Calculated properties

## m-HfO₂, complex formed by oxygen-site nitrogen and hafnium-site magnesium (NO–MgHf), charge state +2, total spin 1/2, O site with CN = 3 (avg. O–Hf 2.08 Å), point group ≈ C1
r²SCAN on HSE06 geometries results
net spin on all the Hf atoms: 0.05 electrons
net spin on all the Mg atoms: 0.02 electrons
net spin on all the N atoms: 0.55 electrons
net spin on all the O atoms: 0.38 electrons